Relaxed structures from a DFT study of the etch step (*Ge)(*Si)(*SiH)GeH + HCl(g) → (*Ge)(*Si)GeHCl + *SiH2 (HCl breaking the Ge-Si dimer bond) on Si0.5Ge0.5(100)-(2×1), with one H on each dimer atom

They can include metastable forms, forms that only their symmetry keeps from distorting, and reference structures, such as a clean host or a free molecule. Many lattices were held, and may come from another functional. Learned potentials proposed many of the starting structures, and made any amorphous part.

A slab (1 Cl, 28 Ge, 25 H and 28 Si atoms), relaxed in r2SCAN+rVV10 with the first 32 atoms held:
82
Lattice="11.0667 0 0 0 11.0667 0 0 0 25" pbc="T T F"
H 3.598 0.842 6.015
H 9.121 0.841 6.005
H 4.704 1.916 6.021
H 10.257 1.954 6.036
H 0.807 3.582 6.037
H 6.372 3.599 6.016
H 1.93 4.685 6.029
H 7.483 4.721 6.046
H 9.133 6.326 6.044
H 3.584 6.371 6
H 4.724 7.489 6.036
H 10.237 7.505 6.044
H 0.831 9.102 6.049
H 6.342 9.119 6.042
H 1.928 10.234 6.016
H 7.467 10.225 6.018
Ge 2.767 0 6.959
Ge 8.3 0 6.959
Si 0 2.767 6.959
Ge 5.533 2.767 6.959
Ge 2.767 5.533 6.959
Si 8.3 5.533 6.959
Si 0 8.3 6.959
Si 5.533 8.3 6.959
Si 1.383 1.383 8.343
Ge 6.917 1.383 8.343
Si 4.15 4.15 8.343
Ge 9.683 4.15 8.343
Si 1.383 6.917 8.343
Si 6.917 6.917 8.343
Ge 4.15 9.683 8.343
Ge 9.683 9.683 8.343
Si 2.724 2.807 9.674
Si 0.055 5.51 9.705
Ge 5.532 5.536 9.729
Ge 2.753 8.28 9.746
Si 8.257 8.3 9.689
Si 5.55 11.046 9.719
Ge 11.064 0.048 9.766
Ge 8.332 2.743 9.794
Ge 4.119 1.386 10.991
Ge 9.665 6.895 10.99
Si 1.368 4.124 11.137
Si 6.936 4.168 11.071
Si 1.398 9.707 11.065
Si 9.717 1.402 11.24
Ge 4.161 6.923 11.232
Ge 6.907 9.665 11.176
Ge 5.537 2.776 12.376
Si 8.279 5.545 12.371
Ge 11.051 8.324 12.366
Si 2.77 11.058 12.367
Si 0.039 2.765 12.589
Ge 2.731 5.487 12.622
Ge 8.339 11.061 12.646
Si 5.54 8.307 12.655
Si 1.465 1.292 13.831
Si 4.088 9.783 13.847
Ge 9.634 4.238 13.869
Si 6.991 6.839 13.859
Ge 1.283 6.981 13.931
Si 9.778 9.605 13.92
Ge 6.825 1.435 13.95
Ge 4.226 4.075 13.963
Si 4.993 0.453 15.136
Si 6.066 5.081 15.129
Ge 8.799 7.784 15.142
Ge 2.269 8.874 15.118
Si 0.51 10.591 15.065
Ge 3.258 2.179 15.172
Ge 7.777 3.321 15.178
Si 10.526 6.052 15.155
H 5.35 0.029 16.52
H 5.721 5.495 16.52
H 10.874 5.656 16.55
H 0.167 10.996 16.463
H 2.82 2.53 16.608
H 8.187 2.98 16.629
H 8.371 8.163 16.577
H 2.66 8.536 16.571
H 2 10.478 17.784
Cl 2.572 11.045 18.782

A slab (1 Cl, 28 Ge, 25 H and 28 Si atoms), relaxed in r2SCAN+rVV10 with the first 32 atoms held:
82
Lattice="11.0667 0 0 0 11.0667 0 0 0 25" pbc="T T F"
H 3.598 0.842 6.015
H 9.121 0.841 6.005
H 4.704 1.916 6.021
H 10.257 1.954 6.036
H 0.807 3.582 6.037
H 6.372 3.599 6.016
H 1.93 4.685 6.029
H 7.483 4.721 6.046
H 9.133 6.326 6.044
H 3.584 6.371 6
H 4.724 7.489 6.036
H 10.237 7.505 6.044
H 0.831 9.102 6.049
H 6.342 9.119 6.042
H 1.928 10.234 6.016
H 7.467 10.225 6.018
Ge 2.767 0 6.959
Ge 8.3 0 6.959
Si 0 2.767 6.959
Ge 5.533 2.767 6.959
Ge 2.767 5.533 6.959
Si 8.3 5.533 6.959
Si 0 8.3 6.959
Si 5.533 8.3 6.959
Si 1.383 1.383 8.343
Ge 6.917 1.383 8.343
Si 4.15 4.15 8.343
Ge 9.683 4.15 8.343
Si 1.383 6.917 8.343
Si 6.917 6.917 8.343
Ge 4.15 9.683 8.343
Ge 9.683 9.683 8.343
Si 2.731 2.787 9.675
Si 0.049 5.529 9.705
Ge 5.531 5.537 9.728
Ge 2.756 8.277 9.748
Si 8.281 8.29 9.687
Si 5.531 11.053 9.719
Ge 11.059 0.051 9.768
Ge 8.329 2.746 9.79
Ge 4.092 1.358 11.039
Ge 9.7 6.926 11.041
Si 1.366 4.121 11.092
Si 6.936 4.17 11.069
Si 1.399 9.706 11.062
Ge 6.914 9.665 11.121
Si 9.711 1.409 11.239
Ge 4.159 6.919 11.238
Ge 5.531 2.778 12.374
Si 8.285 5.55 12.37
Ge 0.029 8.379 12.447
Si 2.721 11.017 12.437
Si 0.046 2.796 12.556
Ge 2.712 5.453 12.592
Si 5.581 8.318 12.612
Ge 8.306 11.052 12.605
Si 1.418 1.328 13.838
Si 4.15 9.767 13.846
Ge 6.824 1.435 13.936
Ge 9.637 4.244 13.865
Si 6.994 6.84 13.851
Ge 1.29 6.93 13.95
Si 9.732 9.652 13.93
Ge 4.22 4.072 13.96
Si 4.998 0.461 15.145
Si 6.069 5.076 15.119
Ge 8.787 7.799 15.144
Si 11.005 0.097 15.19
Ge 3.247 2.178 15.168
Ge 7.78 3.318 15.168
Si 10.509 6.054 15.179
Ge 3.051 8.097 15.161
H 4.123 7.025 15.45
H 10.061 1.072 15.814
H 0.684 10.485 16.279
H 5.361 0.048 16.529
H 5.743 5.474 16.518
H 2.829 2.524 16.613
H 8.189 2.971 16.617
H 10.847 5.65 16.572
H 8.347 8.161 16.579
Cl 2.527 8.733 17.183

A slab (1 Cl, 28 Ge, 25 H and 28 Si atoms), relaxed in r2SCAN+rVV10 with the first 32 atoms held:
82
Lattice="11.0667 0 0 0 11.0667 0 0 0 25" pbc="T T F"
H 3.598 0.842 6.015
H 9.121 0.841 6.005
H 4.704 1.916 6.021
H 10.257 1.954 6.036
H 0.807 3.582 6.037
H 6.372 3.599 6.016
H 1.93 4.685 6.029
H 7.483 4.721 6.046
H 9.133 6.326 6.044
H 3.584 6.371 6
H 4.724 7.489 6.036
H 10.237 7.505 6.044
H 0.831 9.102 6.049
H 6.342 9.119 6.042
H 1.928 10.234 6.016
H 7.467 10.225 6.018
Ge 2.767 0 6.959
Ge 8.3 0 6.959
Si 0 2.767 6.959
Ge 5.533 2.767 6.959
Ge 2.767 5.533 6.959
Si 8.3 5.533 6.959
Si 0 8.3 6.959
Si 5.533 8.3 6.959
Si 1.383 1.383 8.343
Ge 6.917 1.383 8.343
Si 4.15 4.15 8.343
Ge 9.683 4.15 8.343
Si 1.383 6.917 8.343
Si 6.917 6.917 8.343
Ge 4.15 9.683 8.343
Ge 9.683 9.683 8.343
Si 2.723 2.809 9.673
Si 0.055 5.512 9.705
Ge 5.531 5.535 9.729
Ge 2.752 8.28 9.746
Si 8.257 8.301 9.688
Si 5.55 11.047 9.718
Ge 11.064 0.046 9.766
Ge 8.332 2.742 9.793
Ge 4.117 1.388 10.988
Ge 9.665 6.898 10.99
Si 1.366 4.125 11.137
Si 6.934 4.165 11.069
Si 1.394 9.702 11.067
Si 9.716 1.399 11.239
Ge 4.157 6.92 11.231
Ge 6.906 9.665 11.174
Ge 5.533 2.776 12.376
Si 8.277 5.543 12.365
Ge 11.05 8.322 12.376
Si 2.769 11.056 12.361
Si 0.035 2.767 12.586
Ge 2.724 5.488 12.627
Si 5.538 8.305 12.649
Ge 8.34 11.058 12.646
Si 1.463 1.294 13.822
Si 6.989 6.839 13.849
Si 4.082 9.776 13.839
Ge 6.826 1.435 13.946
Ge 9.632 4.241 13.865
Ge 1.279 6.978 13.947
Si 9.774 9.603 13.93
Ge 4.224 4.078 13.963
Si 4.992 0.447 15.123
Si 6.065 5.085 15.125
Ge 8.788 7.779 15.147
Ge 2.275 8.87 15.128
Si 0.52 10.589 15.055
Ge 3.26 2.174 15.161
Ge 7.773 3.325 15.173
Si 10.518 6.048 15.166
H 5.342 0.027 16.512
H 5.723 5.5 16.516
H 0.182 11.023 16.453
H 2.82 2.512 16.603
H 8.184 2.982 16.624
H 10.857 5.626 16.554
H 8.33 8.157 16.569
H 2.684 8.554 16.576
H 0.071 9.58 17.706
Cl 11.017 8.48 18.362

A slab (1 Cl, 28 Ge, 25 H and 28 Si atoms), relaxed in r2SCAN+rVV10 with the first 32 atoms held:
82
Lattice="11.0667 0 0 0 11.0667 0 0 0 25" pbc="T T F"
H 3.598 0.842 6.015
H 9.121 0.841 6.005
H 4.704 1.916 6.021
H 10.257 1.954 6.036
H 0.807 3.582 6.037
H 6.372 3.599 6.016
H 1.93 4.685 6.029
H 7.483 4.721 6.046
H 9.133 6.326 6.044
H 3.584 6.371 6
H 4.724 7.489 6.036
H 10.237 7.505 6.044
H 0.831 9.102 6.049
H 6.342 9.119 6.042
H 1.928 10.234 6.016
H 7.467 10.225 6.018
Ge 2.767 0 6.959
Ge 8.3 0 6.959
Si 0 2.767 6.959
Ge 5.533 2.767 6.959
Ge 2.767 5.533 6.959
Si 8.3 5.533 6.959
Si 0 8.3 6.959
Si 5.533 8.3 6.959
Si 1.383 1.383 8.343
Ge 6.917 1.383 8.343
Si 4.15 4.15 8.343
Ge 9.683 4.15 8.343
Si 1.383 6.917 8.343
Si 6.917 6.917 8.343
Ge 4.15 9.683 8.343
Ge 9.683 9.683 8.343
Si 2.724 2.806 9.674
Si 0.055 5.51 9.705
Ge 5.532 5.536 9.728
Ge 2.753 8.28 9.746
Si 8.256 8.3 9.689
Si 5.549 11.047 9.719
Ge 11.064 0.048 9.766
Ge 8.333 2.743 9.794
Ge 4.118 1.386 10.993
Ge 9.664 6.896 10.99
Si 1.367 4.122 11.136
Si 6.935 4.168 11.07
Si 1.399 9.706 11.065
Si 9.718 1.402 11.241
Ge 4.161 6.923 11.231
Ge 6.908 9.666 11.176
Ge 5.537 2.778 12.376
Si 8.279 5.543 12.37
Ge 11.048 8.327 12.365
Si 2.769 11.058 12.37
Si 0.041 2.762 12.591
Ge 2.732 5.484 12.62
Ge 8.341 11.06 12.646
Si 5.541 8.306 12.654
Si 1.462 1.287 13.839
Si 4.092 9.783 13.849
Ge 6.828 1.436 13.946
Ge 9.635 4.237 13.868
Si 6.991 6.838 13.858
Ge 1.279 6.975 13.924
Si 9.781 9.609 13.924
Ge 4.224 4.073 13.964
Si 4.999 0.455 15.135
Si 6.065 5.08 15.128
Ge 8.798 7.786 15.141
Ge 2.26 8.875 15.103
Si 0.504 10.594 15.083
Ge 3.258 2.177 15.174
Ge 7.777 3.322 15.178
Si 10.524 6.052 15.154
H 5.368 0.031 16.515
H 5.721 5.495 16.519
H 10.875 5.656 16.548
H 0.164 10.988 16.481
H 2.826 2.536 16.61
H 8.185 2.979 16.628
H 8.369 8.161 16.576
H 2.659 8.503 16.556
H 2.725 9.857 17.794
Cl 2.809 10.858 18.601

A slab (1 Cl, 28 Ge, 25 H and 28 Si atoms), relaxed in r2SCAN+rVV10 with the first 32 atoms held:
82
Lattice="11.0667 0 0 0 11.0667 0 0 0 25" pbc="T T F"
H 3.598 0.842 6.015
H 9.121 0.841 6.005
H 4.704 1.916 6.021
H 10.257 1.954 6.036
H 0.807 3.582 6.037
H 6.372 3.599 6.016
H 1.93 4.685 6.029
H 7.483 4.721 6.046
H 9.133 6.326 6.044
H 3.584 6.371 6
H 4.724 7.489 6.036
H 10.237 7.505 6.044
H 0.831 9.102 6.049
H 6.342 9.119 6.042
H 1.928 10.234 6.016
H 7.467 10.225 6.018
Ge 2.767 0 6.959
Ge 8.3 0 6.959
Si 0 2.767 6.959
Ge 5.533 2.767 6.959
Ge 2.767 5.533 6.959
Si 8.3 5.533 6.959
Si 0 8.3 6.959
Si 5.533 8.3 6.959
Si 1.383 1.383 8.343
Ge 6.917 1.383 8.343
Si 4.15 4.15 8.343
Ge 9.683 4.15 8.343
Si 1.383 6.917 8.343
Si 6.917 6.917 8.343
Ge 4.15 9.683 8.343
Ge 9.683 9.683 8.343
Si 2.724 2.808 9.675
Si 0.057 5.511 9.706
Ge 5.53 5.536 9.728
Ge 2.752 8.278 9.745
Si 8.258 8.299 9.689
Si 5.549 11.047 9.719
Ge 11.065 0.046 9.764
Ge 8.331 2.743 9.793
Ge 4.118 1.387 10.993
Ge 9.667 6.897 10.99
Si 1.37 4.125 11.14
Si 6.931 4.165 11.07
Si 1.396 9.702 11.064
Si 9.717 1.402 11.236
Ge 4.156 6.919 11.232
Ge 6.907 9.665 11.173
Ge 5.529 2.782 12.382
Si 8.278 5.543 12.363
Ge 11.052 8.324 12.373
Si 2.767 11.056 12.364
Si 0.039 2.765 12.586
Ge 2.729 5.485 12.635
Si 5.537 8.302 12.647
Ge 8.341 11.061 12.641
Si 1.46 1.288 13.829
Si 6.987 6.836 13.847
Si 4.088 9.777 13.84
Ge 6.829 1.436 13.942
Ge 9.631 4.237 13.86
Ge 1.276 6.975 13.947
Si 9.777 9.61 13.921
Ge 4.226 4.08 13.983
Si 4.996 0.449 15.123
Si 6.077 5.082 15.133
Ge 8.786 7.789 15.131
Ge 2.257 8.887 15.11
Si 0.5 10.601 15.077
Ge 3.258 2.17 15.166
Ge 7.78 3.32 15.173
Si 10.505 6.052 15.157
H 5.348 0.023 16.509
H 5.769 5.505 16.528
H 0.169 11.003 16.475
H 2.822 2.482 16.614
H 8.195 2.975 16.621
H 10.816 5.654 16.557
H 8.351 8.163 16.565
H 2.665 8.57 16.574
H 2.694 6.778 17.057
Cl 2.744 5.521 17.345

A slab (1 Cl, 28 Ge, 25 H and 28 Si atoms), relaxed in r2SCAN+rVV10 with the first 32 atoms held:
82
Lattice="11.0667 0 0 0 11.0667 0 0 0 25" pbc="T T F"
H 3.598 0.842 6.015
H 9.121 0.841 6.005
H 4.704 1.916 6.021
H 10.257 1.954 6.036
H 0.807 3.582 6.037
H 6.372 3.599 6.016
H 1.93 4.685 6.029
H 7.483 4.721 6.046
H 9.133 6.326 6.044
H 3.584 6.371 6
H 4.724 7.489 6.036
H 10.237 7.505 6.044
H 0.831 9.102 6.049
H 6.342 9.119 6.042
H 1.928 10.234 6.016
H 7.467 10.225 6.018
Ge 2.767 0 6.959
Ge 8.3 0 6.959
Si 0 2.767 6.959
Ge 5.533 2.767 6.959
Ge 2.767 5.533 6.959
Si 8.3 5.533 6.959
Si 0 8.3 6.959
Si 5.533 8.3 6.959
Si 1.383 1.383 8.343
Ge 6.917 1.383 8.343
Si 4.15 4.15 8.343
Ge 9.683 4.15 8.343
Si 1.383 6.917 8.343
Si 6.917 6.917 8.343
Ge 4.15 9.683 8.343
Ge 9.683 9.683 8.343
Si 2.73 2.788 9.674
Si 0.048 5.529 9.704
Ge 5.532 5.535 9.727
Ge 2.756 8.276 9.748
Si 8.28 8.29 9.687
Si 5.531 11.053 9.718
Ge 11.06 0.05 9.768
Ge 8.33 2.744 9.79
Ge 4.089 1.357 11.038
Ge 9.695 6.925 11.039
Si 1.364 4.122 11.091
Si 6.936 4.168 11.069
Si 1.398 9.704 11.063
Ge 6.912 9.663 11.121
Si 9.71 1.406 11.24
Ge 4.161 6.918 11.235
Ge 5.526 2.777 12.371
Si 8.284 5.549 12.37
Ge 0.024 8.378 12.445
Si 2.719 11.015 12.437
Si 0.046 2.795 12.555
Ge 2.711 5.454 12.59
Si 5.579 8.316 12.613
Ge 8.304 11.048 12.607
Si 1.416 1.327 13.838
Si 4.146 9.762 13.848
Ge 6.818 1.432 13.932
Ge 9.636 4.241 13.861
Si 6.993 6.841 13.852
Ge 1.285 6.929 13.945
Si 9.731 9.649 13.933
Ge 4.218 4.074 13.957
Si 4.993 0.461 15.144
Si 6.067 5.076 15.116
Ge 8.787 7.795 15.147
Si 10.979 0.12 15.188
Ge 3.244 2.18 15.165
Ge 7.774 3.318 15.161
Si 10.508 6.05 15.176
Ge 3.034 8.101 15.168
H 4.101 7.034 15.49
H 10.013 1.112 15.746
H 0.622 10.548 16.322
H 5.356 0.05 16.53
H 5.744 5.471 16.517
H 2.827 2.528 16.611
H 8.179 2.976 16.612
H 10.85 5.647 16.569
H 8.346 8.156 16.583
Cl 2.476 8.776 17.168

A slab (1 Cl, 28 Ge, 25 H and 28 Si atoms), relaxed in r2SCAN+rVV10 with the first 32 atoms held:
82
Lattice="11.0667 0 0 0 11.0667 0 0 0 25" pbc="T T F"
H 3.598 0.842 6.015
H 9.121 0.841 6.006
H 4.704 1.916 6.021
H 10.257 1.954 6.036
H 0.807 3.582 6.037
H 6.372 3.599 6.017
H 1.93 4.685 6.029
H 7.483 4.721 6.046
H 9.133 6.326 6.044
H 3.584 6.371 6
H 4.724 7.488 6.036
H 10.237 7.505 6.044
H 0.831 9.102 6.049
H 6.342 9.119 6.042
H 1.928 10.234 6.017
H 7.467 10.225 6.018
Ge 2.767 0 6.959
Ge 8.3 0 6.959
Si 0 2.767 6.959
Ge 5.533 2.767 6.959
Ge 2.767 5.533 6.959
Si 8.3 5.533 6.959
Si 0 8.3 6.959
Si 5.533 8.3 6.959
Si 1.383 1.383 8.343
Ge 6.917 1.383 8.343
Si 4.15 4.15 8.343
Ge 9.683 4.15 8.343
Si 1.383 6.917 8.343
Si 6.917 6.917 8.343
Ge 4.15 9.683 8.343
Ge 9.683 9.683 8.343
Si 2.731 2.787 9.675
Si 0.048 5.53 9.705
Ge 5.533 5.534 9.73
Ge 2.756 8.276 9.749
Si 8.279 8.29 9.687
Si 5.531 11.053 9.72
Ge 11.06 0.05 9.769
Ge 8.33 2.744 9.792
Ge 4.09 1.358 11.041
Ge 9.696 6.925 11.04
Si 1.365 4.121 11.091
Si 6.935 4.167 11.072
Si 1.398 9.704 11.063
Ge 6.912 9.664 11.122
Si 9.71 1.405 11.241
Ge 4.161 6.918 11.236
Ge 5.53 2.773 12.379
Si 8.285 5.548 12.371
Ge 0.026 8.376 12.446
Si 2.72 11.014 12.438
Si 0.048 2.793 12.555
Ge 2.713 5.452 12.59
Si 5.58 8.315 12.613
Ge 8.305 11.046 12.609
Si 1.417 1.325 13.84
Si 4.147 9.761 13.848
Ge 6.822 1.428 13.942
Ge 9.638 4.24 13.862
Si 6.995 6.839 13.853
Ge 1.289 6.926 13.945
Si 9.733 9.647 13.935
Ge 4.218 4.071 13.962
Si 4.993 0.457 15.149
Si 6.068 5.076 15.118
Ge 8.791 7.792 15.148
Si 10.964 0.135 15.187
Ge 3.244 2.176 15.169
Ge 7.777 3.319 15.163
Si 10.512 6.047 15.178
Ge 3.031 8.105 15.169
H 4.097 7.044 15.515
H 9.984 1.138 15.701
H 0.581 10.592 16.352
H 5.352 0.042 16.534
H 5.745 5.473 16.518
H 2.825 2.522 16.615
H 8.182 2.98 16.616
H 10.854 5.644 16.571
H 8.35 8.153 16.583
Cl 2.446 8.801 17.155
